First-principles data

* Y-doped layered hexagonal Al0.75Sc0.25N (16.7% of cation sites, layers held flat), clamped to the wurtzite phase's (0001) plane at +2% biaxial strain, one quasi-random Al28Sc12Y8N48 cell: r2SCAN+rVV10 effective coordination number of aluminum 3.7, mean bond length of aluminum atoms 1.923 Å, effective coordination number of yttrium 4.6, mean bond length of yttrium atoms 2.214 Å, effective coordination number of scandium 4.5, mean bond length of scandium atoms 2.096 Å
* pristine Rh(111), surface Rh atom (bonded to 9 Rh, and to Co of the adsorbate; level with the adsorbate-free surface's top heavy atom) beside the adsorbed product of the step CoCp(CO)2 → Co(C5H5)(CO)* + CO*, coverage 1.01 per nm²: r2SCAN+rVV10 (remark: the product may have lower forms) length of the shortest rhodium–rhodium bond 2.64 Å, longest Rh-Rh bond distance 2.71 Å, interatomic distance of the Rh-Co bond (substrate to adsorbate) 2.40 Å
* H-terminated Si0.5Ge0.5(100)-(2×1) with one H per dimer atom, etch step (*GeH)(*Si)2SiH + HF(g) → (*Si)2SiHF + *GeH2 (HF breaking the Si-Ge dimer bond), at the Si that starts bonded to H at 1.49, Si at 2.35, Si at 2.36 and Ge at 2.46 Å, whose 2.46 Å bond breaks, 1.22 nm² cell: r2SCAN+rVV10 (remark: one random arrangement of the alloy) Si-F distance at the transition state (a bond that the reaction forms) 2.11 Å, Ge-H distance at the transition state (a bond that the reaction forms) 2.08 Å, scissile F–H bond length in the transition structure 1.00 Å, scissile Si–Ge bond length in the transition structure 3.08 Å, lower limit on the imaginary-mode frequency ν_i at the saddle point 293 cm-1
* gas-phase reaction HCl + Si(CH3)(OSiH3)3 → CH4 + SiCl(OSiH3)3, second reactant: a molecular model of a methyl; surface modeled: a low-k organosilicate: transition-state theory with Eckart tunneling on r2SCAN-D4//ωB97X-D3(BJ) (remark: not checked against measurements) log10(k_∞/cm³ molecule⁻¹ s⁻¹) at 100 °C -34.4, log10(k_∞/cm³ molecule⁻¹ s⁻¹) at 200 °C -30.0, log10(k_∞/cm³ molecule⁻¹ s⁻¹) at 300 °C -27.1, log10(k_∞/cm³ molecule⁻¹ s⁻¹) at 400 °C -25.1
* the gas-phase reaction InCl(OH)2 → In(OH)2 + Cl: a collision-limit estimate on ωB97M(2)//PBE0-D3(BJ) (remark: not checked against measurements) upper limit of log10 k∞ (k∞ in s⁻¹) at 200 °C -23.9, upper limit of log10 k∞ (k∞ in s⁻¹) at 300 °C -16.8, upper limit of log10 k∞ (k∞ in s⁻¹) at 400 °C -11.8
* an O vacancy near the interface of amorphous SiO2 on β-Ga2O3(-201), 1.0 Å into the β-Ga2O3 from interface 1, total charge +1, reaction: H in the O vacancy → the vacancy + H on a nearby anion: r2SCAN + harmonic transition-state theory (remark: one path at one site in one model; only H's modes are counted; no tunnelling; not checked against measurements) factor by which the forward reaction is faster with hydrogen than with deuterium at 125 °C 2.3, factor by which the forward reaction is faster with hydrogen than with deuterium at 400 °C 1.8, deuterium kinetic isotope effect (k_H/k_D) for the backward reaction at 125 °C 4.6, deuterium kinetic isotope effect (k_H/k_D) for the backward reaction at 400 °C 2.6
* gas-phase reaction [Ti(NHMe)4]2 → 2 Ti(NHMe)4: a collision-limit estimate on ωB97M-V//PBE0-D3(BJ) (remark: not checked against measurements; at the collision or kT/h limit) upper limit of log10 k∞ (k∞ in s⁻¹) at 300 °C 13.1, upper limit of log10 k∞ (k∞ in s⁻¹) at 400 °C 13.1
* amorphous In-Ga-Zn-O (In:Ga:Zn = 4:1:1), Zn atom (bonded to 4 O at 1.92 to 2.15 Å), defect-free, quenched sample 2: r2SCAN with semicore states (remark: such values missed their lab check; a learned potential made the glass; the sign means little, as η is near 1) ⁶⁷Zn NQCC (C_Q) -15.9 MHz
* gaseous Al(iPr-amd)I2, iPr-amd: N,N'-diisopropylacetamidinate: PBE0-D3(BJ) static dipole moment 6.42 D, HOMO eigenvalue -6.72 eV, calculated HOMO–LUMO energy gap 6.11 eV, zero-point correction 650.1 kJ/mol, entropy S°(T) at T = 298 K 584 J/(mol K)
* the gas-phase oxidative addition Ru(dmbd)(CO)2 + CH4 → RuH(dmbd)(CH3)(CO)2, dmbd: 2,3-dimethylbutadiene: ωB97X-D3(BJ) first reactant's Hirshfeld charge on ruthenium 0.30 e, internuclear distance of the reacting C–H bond in the second reactant 1.10 Å, Mayer bond order in reactant 2 of the C–H bond involved in the reaction 1.00, Hirshfeld charge on C in the second reactant -0.17 e
* a free-standing (101) film of 10 cation layers cut from tetragonal (P42/nmc) ZrO2, indexed on a 3.6 × 3.6 × 5.2 Å cell, bare: r2SCAN+rVV10 (remark: not checked against measurements; the k-mesh can miss a band edge) ionization energy averaged over both surfaces 7.15 eV, electron affinity averaged over both surfaces 2.94 eV, calculated VBM–CBM gap (counting any surface states) 4.2 eV
* amorphous In2O3, O atom (neighbours In at 2.05 Å (which has 4 O), In at 2.12 Å (6 O), In at 2.20 Å (5 O); 2.12 Å from the defect) at an O vacancy (charge +2; the missing O was bonded to 4 In; nearest metals In at 2.2 Å, In at 2.5 Å, In at 2.9 Å, In at 3.0 Å and In at 3.6 Å): r2SCAN with a full core hole (remark: such values missed their lab check; a learned potential made the glass) O K-edge NEXAFS onset shift referenced to the same atom without the defect -0.28 eV, shift in the center of gravity of the O K-edge absorption relative to the same atom without the defect -0.40 eV
* H atom loss from gaseous CF3SH to form CF3S, parent molecule: trifluoromethanethiol: B2GP-PLYP-D3(BJ)//ωB97X-D3(BJ) (remark: not checked against measurements) energy required to break the bond at T = 0 K 3.74 eV
* interstitial Ni in amorphous CaMgSi2O6, charge -1, Fermi level at mid-gap, mean over cells' lowest sites: r2SCAN+rVV10 on r2SCAN geometries (remark: not checked against measurements; a learned potential made the glass) heat of solution relative to bulk Ni 3.67 eV, insertion energy relative to an isolated Ni atom -1.17 eV
* reaction Al(C2H5)3* → Al(C2H5)2* + C2H5* on Al-terminated θ-CuAl2(001) precovered with 1.1 dmap per nm², 1.83 nm² cell, dmap: 1-dimethylamino-2-propoxide: optB88-vdW//rev-vdW-DF2 (remark: the same calculation in rev-vdW-DF2 missed its lab check on clean surfaces' barriers; the saddle has no imaginary mode on a rigid slab; the saddle is mainly another motion than the bond's breaking; the clean surface's cell may differ in width) ΔE_TS relative to the clean surface (gas-phase reference for both) -0.13 eV
* the gas-phase dissociative electron attachment e⁻ + SiF3Cl → SiF3 + Cl⁻: ωB97M-V//ωB97X-D3(BJ) (remark: not checked against measurements) E_th (thermochemical, 0 K) 1.52 eV
* O-vacancy defect in an a-Ga-Zn-O film composition of Ga:Zn = 1:1 (atomic), 162-atom sample no. 4: DD-PBE0 (remark: a learned potential made the glass; not checked against measurements; corrected for the glass's own relaxation) activation energy for long-range migration out of the deepest trap site, charge +2 2.06 eV
* cyclo[CCHCHCHCH]* → cyclo[CCCHCHCH]* + H* on the Al-terminated (100) surface of RuAl: optB88-vdW//rev-vdW-DF2 (remark: the same calculation in rev-vdW-DF2 missed its lab check) energy barrier for the surface reaction from the adsorbed initial state 1.69 eV
* Ir (Fm-3m), Al-O pair (Al on Ir's site and O off-centre on a vacant Ir site), 108-site supercell, 1.79 Å apart, on lattice sites 2.72 Å apart, sharing no host neighbours, O beside 2 Ir: r2SCAN relaxation volume change ΔV_rel on pairing 0.2 Å3, greatest distance moved by a host atom 0.14 Å, q_Bader(Al) 2.30 e, shortest aluminum-iridium distance 2.60 Å, displacement of Al from the ideal lattice site 0.15 Å, q_Bader(O) -1.09 e
* dissociation step *Ti(HF)(NH)F2 → *Ti(NH)F2 + *HF on the (100) facet of TiN terminated by both N and Ti: r2SCAN+rVV10//rev-vdW-DF2 (remark: the same calculation in rev-vdW-DF2 missed its lab check; freeing the products takes more than this barrier; no saddle, as the path falls straight to the products; a reactant or product has no intact minimum) forward barrier on the proposed reaction coordinate, measured from the adsorbed reactant 0.21 eV
* bare Ru(0001) surface, reaction Ta(NMe2)5 → C10H29N5Ta* + H* (by C-H scission; Ta(NMe2)5 = pentakis(dimethylamido)tantalum) at a full inhibitor layer of bis(dimethylamino)dimethylsilane (bound by SiMe2(NMe2)2 → SiC6H17N2* + ½ H2; 1.9 per nm²), 1.57 nm² cell, gas at 10 Pa: transition-state theory on rev-vdW-DF2//r2SCAN+rVV10 (remark: not checked against measurements; an unconfirmed saddle; the inhibitors move aside, over an unknown barrier; with estimated vibrations) Arrhenius E_a of the reaction from the adsorbed state at 250 °C 1.62 eV, decadic logarithm of the rate coefficient in s⁻¹ for reaction out of the adsorbed state at 250 °C -6.0, log10 of the reaction probability at 250 °C -20.9
* bare Mo(110) surface, reaction [C4H9S]* + Ru(EtCp)2 → EtCp* + [C4H9S]Ru(EtCp) (Ru(EtCp)2 = bis(ethylcyclopentadienyl)ruthenium) at a full inhibitor layer of butanethiol (bound by BuSH → C4H9S* + ½ H2; 5.9 per nm²), less one molecule per cell,, 1.54 nm² cell, gas at 10 Pa: transition-state theory on r2SCAN+rVV10 (remark: not checked against measurements; a structure isn't fully relaxed; from a constrained structure, not a true saddle; with estimated vibrations) log10 of the prefactor of the reaction from the adsorbed state in s⁻¹ at 250 °C 12.9, decadic logarithm of the rate coefficient in s⁻¹ for reaction out of the adsorbed state at 250 °C -33.6
* amorphous SiO2 surface with an OH density of 4.1 nm⁻², reaction [C2H3O2]* + Mo(CO)6 → [C2H3O2]Mo(CO)5* + CO at a full inhibitor layer of acetic acid (bound by AcOH + OH* → C2H3O2* + H2O; 3.4 per nm²), less one molecule per cell,, 1.45 nm² cell: rev-vdW-DF2//r2SCAN+rVV10 (remark: not checked against measurements; one patch of a glass that a learned potential made; the slab has a lower form) transition-state energy referenced to the reactants at infinite separation 0.91 eV, activation energy E_a referenced to the adsorbed state 1.42 eV, reaction energy before product desorption, relative to the separated reactants 0.36 eV, overall energy change of reaction from isolated reactants to isolated products 0.53 eV
* O vacancy with added 2 F near the interface of amorphous Al2O3 on β-Ga2O3(-201), 1.1 Å into the amorphous Al2O3 from interface 1: r2SCAN (remark: one site in one model; a lower structure may be missing; not checked against measurements) binding energy (positive if bound) relative to 2 free F atoms (Fermi level at the VBM of β-Ga2O3) 6.32 eV, binding energy (positive if bound) relative to 2 free F atoms (Fermi level at mid-gap of β-Ga2O3) 9.34 eV
* two-atom system of uncharged Sr and Ag in free space, lowest electronic state found, relative to the separate atoms: scalar-relativistic PBE0 (remark: not checked against measurements) interaction energy at a separation of 0.3 Å 10620.0 eV, interaction energy at a separation of 0.35 Å 7235.7 eV, interaction energy at a separation of 0.4 Å 5115.2 eV, interaction energy at a separation of 0.45 Å 3596.6 eV, interaction energy at a separation of 0.5 Å 2603.7 eV, interaction energy at a separation of 0.6 Å 1479.5 eV
* gas-phase dissociative ionization e⁻ + SiCl2(NEt2) → SiCl2⁺ + NEt2 + 2 e⁻: r2SCAN-D4//ωB97X-D3(BJ) (remark: not checked against measurements) E_th (thermochemical, 0 K) 11.63 eV
* first transition state in the aqueous cleavage of the Ge-N bond of Ge(OH)3-NH2 (a cluster model of the oxidised surface of a nitride of Ge) by HCl, 3 further explicit waters, etchant at 1 mol/L, its parts already together, associative path; at this point: Ge-Cl forms: B3LYP-D4/C-PCM Ge–N distance to the leaving group 1.968 Å, magnitude of the unstable-mode frequency 89 cm-1, length of the forming Ge–Cl bond 2.939 Å, bond angle between the attacking and departing groups 172 degrees
* threefold-coordinated Si atom bonded to two Ge and one Si close to the interface between a HfO2/SiO2 bilayer and Si0.75Ge0.25(001) epitaxially strained to Si, 0.6 Å into the Si0.75Ge0.25 from interface 4, the lower (001) face of Si0.75Ge0.25 against SiO2, total charge 0, reaction: Si-F + H2O → Si-OH + HF: RPBE (remark: one path at one site in one model; not checked against measurements) E_TS − E_IS 1.45 eV, reverse barrier 1.24 eV, reaction energy 0.21 eV
* amorphous HfO2 with an initial OH coverage of 6.7 nm⁻², after substitution of 5.0 OH/nm² by Cl, reaction OH(surface) + HCl(g) → Cl(surface) + H2O(g), 1.20 nm² cell: HSE06//r2SCAN+rVV10 (remark: not checked against measurements; a rebuilt layer, which a real surface needn't reach; one patch of a glass that a learned potential made) average reaction energy from zero to this coverage -0.25 eV, interval-averaged reaction energy (coverage from 3.3/nm² to the current coverage) 0.03 eV
* amorphous Al2O3 with 7.2 OH per nm², reaction O-H* + SiH2Cl2 → O-SiH2Cl* + HCl, 1.11 nm² cell: rev-vdW-DF2//r2SCAN+rVV10 (remark: r2SCAN+rVV10 missed its lab check on barriers; includes a surface proton's move; one patch of a glass that a learned potential made; other bonds change too; the saddle covers only part of the step; the slab has a lower form) activation energy E_a referenced to the adsorbed state 0.21 eV
* pristine W(110), C atom (in C2H6Si; bonded to 3 H and Si) of the adsorbed product of the step SiMe3* → SiMe2* + Me* (earlier: SiMe3(NMe2) dissociates at its bond to NMe2), coverage 0.88 per nm²: r2SCAN on r2SCAN+rVV10 geometries (remark: the product may have lower forms) Bader charge on C in the ground state -0.74 e, Bader charge of C with the core hole (hole charge included) -1.35 e, screening electrons gained by the adsorbate with the core hole (Bader count, which overstates charge transfer) 0.74
* amorphous Ga-Zn oxide (Ga:Zn = 1:2), Zn atom (neighbours O at 1.95, 2.04, 2.06 and 2.08 Å; nearest metal Zn at 2.92 Å; 4.07 Å from the defect) at an O vacancy holding one H (charge 0; as H on metal; the missing O was bonded to 4 Zn; nearest metals Zn at 1.7 Å, Zn at 2.0 Å, Zn at 2.3 Å, Zn at 2.7 Å and Zn at 3.2 Å): HSE06 on r2SCAN geometries (remark: a learned potential made the glass; it may ionize in a larger cell; this form is never the stable one in HSE06) s contribution to the local spin moment in the PAW sphere 0.003 electrons, p-orbital spin population in the atom's PAW sphere 0.004 electrons, d component of the site-projected spin magnetisation (PAW sphere) 0.009 electrons